Calculations on the gas-phase ligand exchange Cu(P(CH3)3)(acac) + SiH3N(CH3)2 → Cu(N(CH3)2)(P(CH3)3) + SiH3OC(CH3)(CHC(CH3)(O)) (acac: acetylacetonate) with ωB97X-D3(BJ) yield a R_Cu–O (reacting bond in reactant 1) of 1.99 angstrom, a Mayer bond order of the reacting Cu-O bond in the first reactant of 0.83, an atomic charge of Cu in the first reactant from Hirshfeld population analysis of 0.29 e, a bond distance d(Si–N) (reactant 2, reacting bond) of 1.72 angstrom, a Mayer bond order (MBO) of the reactive Si–N bond in the second reactant of 1.11 and a charge on the silicon centre in the second reactant by Hirshfeld partitioning of 0.34 e.